First-principles data

Q: What does DFT-HSE06 give for the (100) surface of RbMnSe2 in I-4m2 (5.9 Å film)?
A: The computed VBM–CBM gap is 0.00 eV.